First-principles data

Task: estimate the HSE06 ΔSCF result for a Si atom (bonded to 4 O at 1.60 to 1.64 Å; 4.8 Å from the defect's centre; 4.0 Å into the amorphous SiO2 from the other interface) at interstitial C (charge 0; 5.7 Å into the amorphous SiO2 from the interface) in a stack of SiO2 on 4H-SiC(1-100) (remark: atoms' shifts narrowly missed their lab check; one small model of the interface; the frozen core made Si's shifts 12% too large in test molecules).
Answer: EB(Si 2p, with defect) − EB(Si 2p, same atom without defect) -0.07 eV

Task: estimate the PBEsol ΔSCF on HSE06 geometries result for a Si atom (bonded to 4 O at 1.61 to 1.63 Å; bonded to the added O; 5.7 Å into the amorphous SiO2 from the other interface) at a Si dangling bond (backed by three O) with added OH (charge 0; 5.4 Å into the amorphous SiO2 from the interface) in a stack of SiO2/Si(001) structure after nitridation (remark: atoms' shifts narrowly missed their lab check; one small model of the interface; the frozen core made Si's shifts 12% too large in test molecules; includes this model's interface dipole).
Answer: Si 2p binding energy shift with respect to the average in the interior of defect-free silicon 3.60 eV, ΔE_init(Si 2p) relative to the mean binding energy inside the defect-free Si 1.28 eV and final-state contribution to the Si 2p core-level shift relative to the mean line inside defect-free Si 2.32 eV